{"compound": "Tl₂SbBi", "space_group": "F4̄3m", "method": "SCAN+rVV10", "density of states within about 0.4 eV of the Fermi level [states/eV per atom]": 0.211}
{"compound": "Fe₂Ru₉Au", "space_group": "P4/mmm", "method": "DFT (PBEsol)", "volume [Å³ per atom]": 13.1}
{"compound": "LiAlS₂", "space_group": "R3̄m", "method": "v2-sregTM", "calculated smallest direct gap [eV]": 2.609}
{"compound": "Cs₂CrClBr₅", "space_group": "I4mm", "system": "biaxially strained by -2.4% in the (001) plane", "method": "DFT (PBEsol)", "volume [Å³ per atom]": 30.9}
{"compound": "AgBi₂", "space_group": "P3̄m1", "system": "keeping the HgBi₂ lattice", "method": "DFT (PBEsol)", "density of states within about 0.2 eV of the Fermi level [states/eV per atom]": 0.621}
{"compound": "Ga₃B₃N₄As₂", "space_group": "Amm2", "method": "r²SCAN+D3(BJ)", "reflectance at 589 nm [%]": 21.55, "refractive index at 589 nm": 2.714, "extinction coefficient at 589 nm": 0.209, "refractive index at 193 nm": 1.954, "extinction coefficient at 193 nm": 1.868}
{"compound": "MnIr₂Zn", "space_group": "Fm3̄m", "method": "AM05", "remark": "not the ground state", "density of states within about 0.2 eV of the Fermi level [states/eV per atom]": 0.677, "mean Fermi velocity [10⁵ m/s]": 2.824, "spin polarisation near the Fermi level [%]": 87.60, "largest spin moment on one atom [μB]": 2.898}
{"compound": "Ba₃ZnP₂O", "space_group": "P4/mmm", "method": "r2SCAN meta-GGA", "hole mass (harmonic mean over directions) [m_e]": 0.385}